| crystal | system | functional | remark | shift of the O K-edge absorption threshold with respect to the same atom in the absence of the defect, maximum across 16 sites [eV] | 1σ(ΔE_onset) for O K-edge absorption over 16 sites [eV] | O K-edge XAS onset shift vs. the same atom without the defect (mean of the 3 sites with 1 Ga and 1 Zn nearest neighbors) [eV] | O K-edge XAS onset shift vs. the same atom without the defect (mean of the 3 sites with 2 In and 1 Zn nearest neighbors) [eV] | O K-edge XAS onset shift vs. the same atom without the defect (mean of the 3 sites with 1 In and 1 Ga nearest neighbors) [eV] | O K-edge XAS onset shift vs. the same atom without the defect (mean of the 3 sites with 1 In and 2 Zn nearest neighbors) [eV] |
|---|---|---|---|---|---|---|---|---|---|
| amorphous InGaZnO4 of low density (5.24 g/cm³) | hydroxyl's O at interstitial H (charge +1) | LAK with a full core hole on r2SCAN geometries | such values missed their lab check; a learned potential made the glass; some sites aren't minima in HSE06; some sites include a lasting rearrangement of the glass | 2.60 | 0.34 | 1.73 | 2.27 | 2.02 | 2.16 |